DFT results

[transition-state theory on optB88-vdW//r²SCAN+rVV10] methyl-terminated amorphous SiO2 with residual OH (2.8 Si-CH3 and 1.4 OH per nm²), a model of SiOCH, reaction O-H* + Ru(EtCp)2 → O-Ru(EtCp)* + EtCpH (Ru(EtCp)2 = bis(ethylcyclopentadienyl)ruthenium) at a full inhibitor layer of (tert-butyl)(dimethylamino)dimethylsilane (bound by SiMe2(tBu)(NMe2) + H* → SiC6H15* + C2H7N; 0.7 per nm²), supercell area 1.45 nm², p_gas = 10 Pa (remark: not checked against measurements; one patch of a glass that a learned potential made; the slab may have a lower form; with estimated vibrations): kB T² d ln k/dT for the reaction from the adsorbed state at 250 °C = 2.30 eV, lg(k/s⁻¹) for the reaction starting from the adsorbed state, 250 °C = -9.0, common logarithm of the rate coefficient for the reverse process (per second) at 250 °C = 7.3, Arrhenius-form activation energy for release of the gaseous product from the surface at 250 °C = 1.44 eV, base-10 logarithm of the product desorption rate constant in s⁻¹ at 250 °C = 5.4, log10 γ (γ = reaction probability per collision) at 250 °C = -19.7